First-principles data

According to PBEsol, the (100) surface of Ca2Ir2In (P4/mbm) (13.7 Å film) has an electronic density of states near the Fermi level (within about 0.2 eV) of 0.501 states/eV per atom.
At the LDA level, trigonal PdRh2Mg6 (P-3m1) shows an electronic density of states near the Fermi level (within about 0.2 eV) of 0.295 states/eV per atom.
According to rev-vdW-DF2, a (100)-oriented tetragonal InPd7Ge2 surface (I4/mmm) (8.0 Å film) (remark: doubtful) has an electronic density of states near the Fermi level (within about 0.2 eV) of 0.336 states/eV per atom.
At the MS1 level, Zr2TaTe6 (C2/m) shows an electronic density of states near the Fermi level (within about 0.2 eV) of 0.446 states/eV per atom.
At the LDA level, a (10-11)-oriented hexagonal close-packed Ti surface (19.8 Å film) shows an electronic density of states near the Fermi level (within about 0.2 eV) of 1.472 states/eV per atom.
According to LDA, a sheet of monoclinic VSCl (C2/m) (2 layers) has an electronic density of states near the Fermi level (within about 0.2 eV) of 0.923 states/eV per atom, a spin polarization near the Fermi level of 15.97 % and a maximum local spin moment of 1.481 μ_B.
At the r²SCAN level, a (110)-oriented monoclinic Nb6CP2 surface (C2/m) (9.5 Å film) shows an electronic density of states near the Fermi level (within about 0.2 eV) of 0.692 states/eV per atom.
According to PBEsol, a (101) film of In2Co (about 8 Å thick) has an electronic density of states near the Fermi level (within about 0.2 eV) of 0.887 states/eV per atom.
According to LDA, a (100)-oriented tetragonal Si2C surface (I-4m2) (4.9 Å film) has an electronic density of states near the Fermi level (within about 0.2 eV) of 0.346 states/eV per atom.
At the SG4 level, a (11-20)-oriented trigonal Cu2Ag surface (P-3m1) (4.0 Å film) (remark: doubtful: the k-mesh, or the interpolation on it, may be too coarse) shows an electronic density of states near the Fermi level (within about 0.2 eV) of 0.305 states/eV per atom.
At the r²SCAN+SOC level, a (110)-oriented tetragonal CaBa3 surface (P4/mmm) (10.1 Å film) shows an electronic density of states near the Fermi level (within about 0.2 eV) of 1.497 states/eV per atom.
According to HSE06, a (110)-oriented tetragonal In2Rh3Mg surface (P4/mmm) (9.0 Å film) has an electronic density of states near the Fermi level (within about 0.2 eV) of 0.284 states/eV per atom.
According to r²SCAN, a (100) film of Ni3Ge (about 9 Å thick) has an electronic density of states near the Fermi level (within about 0.2 eV) of 0.893 states/eV per atom.
At the PBEsol level, a (110)-oriented cubic InAg2Mg surface (Fm-3m) (7.0 Å film) shows an electronic density of states near the Fermi level (within about 0.2 eV) of 0.328 states/eV per atom.
At the HSEsol level, a (0001) film of Pt3Au2 (about 12 Å thick ({111} on the underlying cubic axes), with Pd for the outermost Pt) shows an electronic density of states near the Fermi level (within about 0.2 eV) of 0.424 states/eV per atom.
At the PBEsol level, the (110) surface of Au2GaSb (I-42d) (6.4 Å film) shows an electronic density of states near the Fermi level (within about 0.2 eV) of 0.364 states/eV per atom.
At the vdW-DF-cx level, CaHf2Ir2 (I4/mmm) shows an electronic density of states near the Fermi level (within about 0.2 eV) of 0.653 states/eV per atom.
According to SOGGA, a (110)-oriented tetragonal Pt5Co surface (P4/mmm) (7.7 Å film) has an electronic density of states near the Fermi level (within about 0.2 eV) of 1.357 states/eV per atom, a spin polarization near the Fermi level of -12.90 % and a maximum local spin moment of 2.051 μ_B.
At the rev-vdW-DF2 level, a (001)-oriented monoclinic InPdBa surface (C2/m) (22.8 Å film) shows an electronic density of states near the Fermi level (within about 0.2 eV) of 0.669 states/eV per atom.
According to LDA, a (0001)-oriented rhombohedral Ag3Au2 surface (R-3m) (11.8 Å film) has an electronic density of states near the Fermi level (within about 0.2 eV) of 0.286 states/eV per atom.
According to vdW-DF3-opt2, a (001)-oriented orthorhombic NiHf2C surface (Cmcm) (6.7 Å film) has an electronic density of states near the Fermi level (within about 0.2 eV) of 0.592 states/eV per atom.
At the r²SCAN+SOC level, a (001)-oriented monoclinic Sn2Ag2Ba3 surface (C2/m) (7.8 Å film) shows an electronic density of states near the Fermi level (within about 0.2 eV) of 0.745 states/eV per atom.
At the r²SCAN level, a (110)-oriented face-centered cubic Zr surface (7.9 Å film) shows an electronic density of states near the Fermi level (within about 0.2 eV) of 1.394 states/eV per atom.
At the PBEsol level, the (110) surface of La2AsSe (P4/mmm) (15.2 Å film) (remark: doubtful) shows an electronic density of states near the Fermi level (within about 0.2 eV) of 0.425 states/eV per atom.